{"compound": "Zr2RuGe2", "space_group": "P4/mbm, no. 127", "system": "neutral vacancy on the germanium sublattice (VGe), supercell size: 30 atoms, reference: pure elements", "method": "r²SCAN+rVV10+SOC", "remark": "doubtful: it includes the strain energy of another functional's geometry", "defect formation energy [eV]": 3.51}
{"compound": "In3Au4Sb3Bi2", "space_group": "Cm, no. 8", "system": "neutral vacancy on the gold sublattice (VAu) (next to 3 Bi and 5 Sb), supercell size: 36 atoms, reference: pure elements", "method": "DFT-r2SCAN", "remark": "doubtful: it includes the strain energy of another functional's geometry", "defect formation energy [eV]": 0.27}
{"compound": "Ca2Pd (10-10)", "space_group": "P-62m, no. 189", "system": "t_film = 6.8 Å", "method": "DFT-r2SCAN", "surface formation energy [J/m2]": 0.51}
{"compound": "Au5AgGa", "space_group": "P4/mmm, no. 123", "system": "aluminum substituting for gallium (AlGa), sublattice concentration 1/4", "method": "DFT-PBEsol", "N(E) within ~0.4 eV of E_F [states/eV per atom]": 0.302}